Computed values

Formula, Space group, System, Functional, Result
Sn2GeSi3N8, Pm, -1% biaxial strain parallel to (010), PET-OMat-S (machine-learned potential), "energy relative to the unstrained cell 2.571 meV/atom; mean in-plane stress, positive in tension -3.405 GPa"
NbMo2N3, P-6m2, -, r2SCAN meta-GGA, density of states within about 0.4 eV of the Fermi level 0.422 states/eV per atom; energy relative to the P-3m1 order 2.904 meV/atom